At the OFR2 level, BiIn₂Ni₃ (space group P6/mmm) (P6/mmm configuration, 33% heteroatomic pairs) (remark: doubtful: it includes the strain energy of another functional's geometry) shows a heat of formation of -0.10 eV atom⁻¹.

According to PBEsol, RhZr₃ (space group Pm3̄n) has a heat of formation of -0.34 eV atom⁻¹.

At the PET-OMat-S (machine-learned potential) level, Al₄Mn₃ (space group I4/mmm) shows a heat of formation of -0.23 eV atom⁻¹.

At the rVV10 level, ordered W₃Te₀.₅S₁.₅ (space group Amm2) shows a heat of formation of 0.06 eV atom⁻¹.

At the r2SCAN+SOC level, Ag₂N₂Ti (space group P3̄m1) shows a heat of formation of -0.34 eV atom⁻¹.

At the PET-OMat-S (machine-learned potential) level, Ni₆SnSr₂ (space group C2/m) shows a heat of formation of -0.03 eV atom⁻¹.

At the r2SCAN level, Co₄MnPb₂Ti (space group P4/nmm) (remark: doubtful: it includes the strain energy of another functional's geometry) shows a heat of formation of 0.06 eV atom⁻¹.

According to SevenNet-l3i5+D3(BJ) (machine-learned potential), C₂₂H₂F₁₀O₂Se₃ (space group P1̄) has a heat of formation of -0.44 eV atom⁻¹.

According to LDA, CoFeMnNi (space group I4̄m2) has a heat of formation of 0.01 eV atom⁻¹.

At the PBEsol level, CoNi3 (space group I4/mmm) shows a heat of formation of 0.01 eV atom⁻¹.

At the SCAN+rVV10 level, Al₄In₂P₅Sb (space group P3m1) (remark: doubtful: it includes the strain energy of another functional's geometry) shows a heat of formation of -0.47 eV atom⁻¹.

At the r2SCAN level, Au₂BiCu₂Sn (space group Cmcm) shows a heat of formation of 0.00 eV atom⁻¹.

According to PBEsol, CaTiCl5 (space group C2/c) has a heat of formation of -1.94 eV atom⁻¹.

At the MACE-MPA-0 (machine-learned potential) level, BaIrPtS₆ (space group P312) shows a heat of formation of -0.51 eV atom⁻¹.

At the r2SCAN level, Al₂Ba₂O₅ (space group P4/mmm) (remark: doubtful: two programs disagree under PBEsol) shows a heat of formation of -3.08 eV atom⁻¹.

According to SevenNet-0 (machine-learned potential), ScAg5 (space group C2/m) has a heat of formation of -0.16 eV atom⁻¹.